DFT results

formula, space group, system, functional, d_NN(Te–Se) at q = +2 [angstrom], off-center displacement of Te (charge state +2) [angstrom]
MgZnSe2, P-4m2, "Te on Se's site, an ordered alloy", HSE06, 2.61, 0.71